First-principles data

| Compound | Symmetry | Case | Theory | Remark | Result |
|---|---|---|---|---|---|
| an intermediate of the gas-phase ligand exchange NbI5 + Al(CH3)3 → Nb(CH3)I4 + Al(CH3)2I | - | singlet, with both the old and the new bonds | r2SCAN-D4//ωB97X-D3(BJ) | not checked against measurements | enthalpy minus the summed enthalpies of the isolated reactants, all at 298 K -42.4 kJ mol⁻¹ |
| polarite (PdBi) | - | r²SCAN meta-GGA geometry, axes labelled c, a, b from longest to shortest | HSE06 + Boltzmann transport with a constant mean free path | the same calculation in r2SCAN missed its lab check | 295 K Hall concentration (unsigned, from the mean Hall coefficient) 5.47 ×10²² cm⁻³; Hall mobility at 295 K divided by the mean free path in nm 0.767 cm2/V·s |
| ordered Hf0.5Zr0.5O2 | P2_1 | P_Hf defect, ordered alloy, chemical potentials referenced to the elemental phases | r2SCAN with HSE06 band edges | not checked against measurements | formation energy for EF in the middle of the band gap 6.89 eV; thermodynamically stable charge state at EF = E_VBM + Eg/2 1 e |
| otherwise H-covered Si(110) | - | band of the Ge-H stretch of GeH3 bonded to Si (one mode per cell) at the reacting site after the step GeH4(g) → GeH3* + H* (at two bonded surface atoms (bare Si and bare Si)), 1.3 nm² cell | rev-vdW-DF2 | not checked against measurements; the product may have lower forms | IR intensity per cell with the field normal to the surface 0.0 km/mol |
| the gas-phase reaction BH2(NH2) → BH + NH3 | - | - | transition-state theory on CCSD(T)//PBE0-D3(BJ) | not checked against measurements; the saddle lies below the separated products | common logarithm of the unimolecular rate coefficient in the high-pressure limit (s⁻¹), 200 °C -36.4; common logarithm of the unimolecular rate coefficient in the high-pressure limit (s⁻¹), 300 °C -27.6; common logarithm of the unimolecular rate coefficient in the high-pressure limit (s⁻¹), 400 °C -21.4 |
| an isolated pair of neutral Cu and Hg atoms | - | lowest electronic state found, classical scattering by the repulsive part of the potential, by centre-of-mass energy | scalar-relativistic PBE0 | not checked against measurements | σm at 100 eV 4.70 Å²; σm at 300 eV 2.99 Å²; σm at 1000 eV 1.68 Å²; σm at 3000 eV 0.940 Å² |
| interstitial H near the GeO2/Ge(001) interface | - | 1.7 Å deep in the amorphous GeO2 measured from interface #1, number of bonds: 1 to O for charge +1 e, 1 to H for charge -1 e | HSE06 | one site in one model; its rebonding leaves an atom further out short of a bond; the defect moves or rebonds away from this site; its depth differs with its charge; this method missed its lab check; includes rebonding | mass-weighted distortion ΔQ (+1/-1) 9.5 amu^½ Å |
| TiN(111) with a full O layer on the sites of the next N layer and one third of the O terminated by H, versus amorphous SiO2 (4.1 OH/nm²) | - | initial uptake of MoCl5 after the inhibitor butylphosphonic acid (100 Pa; a full layer wherever it stays), precursor pressure at the surface 10 Pa | transition-state theory on rev-vdW-DF2//r2SCAN+rVV10 (no better than guessing on published processes) | this method missed its lab check on sticking probabilities; first steps on ideal surfaces, not a film's selectivity; one patch of a glass that a learned potential made; the slab has a lower form; this approach missed its lab check on selectivity; uptake on SiO2 is rough; uptake on oxidised TiN is rough | log10 of the uptake rate on oxidised TiN over that on SiO2 at 250 °C 5.7; log10 of the uptake rate on oxidised TiN over that on SiO2 at 400 °C 5.4; log10 of the uptake rate on oxidised TiN over that on SiO2 at 550 °C 5.1 |
| amorphous GaZnO_x (Ga/Zn = 1/2) | - | Zn atom (bonded to 4 O; 3.96 Å from the defect) at an O vacancy holding one H (charge -1; as H on metal; the missing O was bonded to 2 Ga and 1 Zn; nearest metals Ga at 1.6 Å, Ga at 1.7 Å, Zn at 2.1 Å, Zn at 2.6 Å and Zn at 3.5 Å) | LAK on r2SCAN geometries | such values missed their lab check; a learned potential made the glass; metals trap two of the electrons, and in HSE06 such forms are almost never as stable as charge +1 | ⁶⁷Zn NQCC (C_Q) 33.6 MHz |
| AlN (aluminum nitride) | P6_3mc | ordered substitutional alloy with B occupying 1/8 of the Al sites, wurtzite phase, neutral Al7BN8 cell with P3m1 symmetry, sheared on the (10-10) plane in the [-12-10] direction, all other stresses relaxed to zero | r2SCAN | not checked against measurements; the functionals may not fail in the same way; earlier instabilities weren't tested; the crystal gives way abruptly | theoretical shear strength at the first true-stress peak 15.1 GPa; engineering shear strain at peak shear stress 12.6 % |
| ethylcyclopentadienyl adlayer on the mixed Al/Ni-terminated NiAl(110) surface | - | surface cell area 0.94 nm² | rev-vdW-DF2 | - | electron work function at a surface coverage of 1.1 nm⁻² 3.99 eV; mean Bader charge per adsorbate at 1.1 per nm² -0.91 e; electron work function at a surface coverage of 2.1 nm⁻² 3.63 eV; mean Bader charge per adsorbate at 2.1 per nm² -0.80 e; electron work function at a surface coverage of 3.2 nm⁻² 3.60 eV; mean Bader charge per adsorbate at 3.2 per nm² -0.74 e |
| gaseous MoCl5(OMe2) | - | name: pentachloro(dimethyl ether)molybdenum | binary-encounter-Bethe (BEB) theory on Hartree-Fock orbitals with an ωB97M-V threshold | not checked against measurements; its ionization threshold is unsure; Hartree-Fock's electronic state may differ from DFT's | k_ion (Maxwellian electrons, kBT = 2 eV) 4.9e-16 m³/s; k_ion (Maxwellian electrons, kBT = 3 eV) 4.3e-15 m³/s; k_ion (Maxwellian electrons, kBT = 5 eV) 3.1e-14 m³/s; k_ion (Maxwellian electrons, kBT = 10 eV) 1.7e-13 m³/s |
| the gas-phase reaction SiH2(NEt2)2 + HF → SiHF(NEt2)2 + H2 | - | - | ωB97M-V//PBE0-D3(BJ) | not checked against measurements; the barrier from the reactants' complex may be much higher | enthalpy of activation, ΔH‡, at T = 298 K for a single step, with separated reactants as the zero of enthalpy 95.2 kJ mol⁻¹; ΔG‡ (298 K, 1 bar), one step, relative to separated reactants 142 kJ mol⁻¹; ΔG‡ (500 K, 1 bar), one step, relative to separated reactants 175 kJ mol⁻¹; ΔG‡ (700 K, 1 bar), one step, relative to separated reactants 209 kJ mol⁻¹ |
| gaseous GeCl3(OSiMe3) | - | name: trichloro(trimethylsiloxy)germane | ωB97M-V//ωB97X-D3(BJ) | not checked against measurements | vertical ionisation energy (VIE) 10.49 eV; adiabatic ionization energy 9.46 eV; EA_v 0.09 eV; AEA 1.67 eV; vertical detachment energy of the anion 3.49 eV |
| freestanding (001)-oriented ZrO2 thin film 6 cation layers thick, cut from the ferroelectric orthorhombic Pca2_1 phase | - | Ti-doped in the outermost cation plane of the negative polar face, 1 Zr replaced per 1×2 cell of 53 Å², 2 H⁺ per cell added to that face and 2 OH⁻ to the positive face, polar axis c | one-shot HSE06 on r2SCAN+rVV10 orbitals and geometries | not checked against measurements; sensitive to the arrangement of H; the k-mesh can miss a band edge | ionization potential (IP) on the positive-polarization side 7.56 eV; IP on the negative side of the polarization 6.67 eV; electron affinity E_vac − EC on the side with positive bound polarization charge 2.22 eV; electron affinity E_vac − EC on the side with negative bound polarization charge 1.33 eV; calculated electronic band gap (counting any surface states) 5.34 eV |
| Mg substituting for Co at the Σ11 (113)[1-10] symmetric tilt grain boundary in fluorite CoSi2 | - | 1.07 solute atoms per nm² | RPBE | not checked against measurements | segregation energy at the most favorable site relative to the corresponding bulk CoSi2 site, negative if segregating -2.22 eV |
| amorphous In-Ga-Zn oxide (In:Ga:Zn = 2:1:1) | - | O atom (bonded to 1 In and 3 Zn; to 1 In and 2 Zn without the defect; 3.60 Å from the defect) at an O vacancy holding one H (charge -1; as H on metal; the missing O was bonded to 3 In and 1 Zn; nearest metals Zn at 1.8 Å, In at 2.2 Å, In at 2.7 Å, In at 2.8 Å and In at 3.4 Å) | r2SCAN | such values missed their lab check; a learned potential made the glass; it may ionize in a larger cell; metals trap two of the electrons, and in HSE06 such forms are almost never as stable as charge +1 | ¹⁷O quadrupolar coupling constant C_Q -2.52 MHz; EFG asymmetry parameter η 0.83 |
| pristine W(110) | - | reaction Si2Cl6 → Si(SiCl3)Cl2* + Cl* at a full inhibitor layer of (dimethylamino)trimethylsilane (bound by SiMe3(NMe2) → SiC5H14N* + ½ H2; 2.0 per nm²), less one molecule per cell,, A = 1.48 nm², P = 10 Pa | transition-state theory on optB88-vdW//r2SCAN+rVV10 | not checked against measurements; an unconfirmed saddle; other bonds change too; with estimated vibrations | log10 of the rate constant of the reverse reaction in s⁻¹ at 400 °C -0.6; decadic logarithm of the reaction probability per incident molecule at 400 °C 0.0 |
| gas-phase dissociation Sn(allyl)Cl3⁺ (rearranged) → SnCl3⁺ + allyl | - | - | ωB97M-V//ωB97X-D3(BJ) | not checked against measurements | fragmentation energy at 0 K 1.87 eV |
| threefold-coordinated Si atom (O_3≡Si•) near the interface of SiO2 on Si(001) (model 3) | - | 3.6 Å into the amorphous SiO2 from interface 2, total charge 0, reaction: Si• + HCl → Si-Cl + H | HISS + transition-state theory with a kT/h prefactor | one path at one site in one model; the released atom ends up bonded, not free; not checked against measurements | log₁₀ of the forward reaction rate (s⁻¹) including zero-point energy at 125 °C 6.6; log₁₀ of the forward reaction rate (s⁻¹) including zero-point energy at 400 °C 9.4 |
| H at the Σ3 (111)[1-10] symmetric tilt grain boundary of bcc Mo | - | solute coverage of one atom per 0.69 nm² | RPBE | only its sign in r2SCAN was checked against measurements | change in Griffith work of interfacial separation per solute atom (Rice-Wang, negative if embrittling), solute kept at the site where cleavage finds it -0.30 eV |
| the aqueous cleavage of the Si-As bond of SiH2(OH)-AsH2 (a cluster model of arsenic-doped silicon) by HF | - | 3 further explicit waters, etchant at 1 mol/L, associative path | ωB97M-V/SMD//B3LYP-D4 | this method missed its lab check | contribution of the gas-phase electronic energy to Δ‡G at T = 25 °C 20.6 kJ mol⁻¹; implicit solvation contribution to the free energy barrier at 25 °C -9.3 kJ mol⁻¹; vibrational zero-point term in the activation Gibbs energy at T = 25 °C -2.6 kJ mol⁻¹; thermal enthalpy component of the free energy barrier at 25 °C 0.1 kJ mol⁻¹; entropic barrier −TΔS‡ at 25 °C 48.2 kJ mol⁻¹ |
| amorphous InZnO_x (In/Zn = 1/2) | - | H atom (of a hydroxyl; nearest O at 0.989 and 1.83 Å; its O has Zn at 1.99 Å (which has 4 O), Zn at 2.13 Å (4 O), In at 2.29 Å (6 O)) at interstitial H (charge +1; as a hydroxyl; nearest metals Zn at 2.5 Å, Zn at 2.5 Å, In at 2.7 Å, In at 2.9 Å and Zn at 3.1 Å) | r2SCAN | such values missed their lab check, which had only other elements; a learned potential made the glass; includes a lasting rearrangement of the glass | electric quadrupole coupling constant C_Q of the ²H nucleus 0.223 MHz; EFG asymmetry parameter η 0.04 |
| SiBr4/hydroxylated α-Al2O3(0001), bridging OH density 15.3 nm⁻² | - | non-dissociative adsorption, θ = 0.73 nm⁻² | rev-vdW-DF2//r2SCAN+rVV10 | not checked against measurements | ΔE_ads (negative means binding) -0.46 eV |